| compound | symmetry | method | energy of formation [eV per atom] |
|---|---|---|---|
| As4 Ga1 In4 N1 | I4̄m2 | PET-OMAD-S (machine-learned potential) | -0.1 |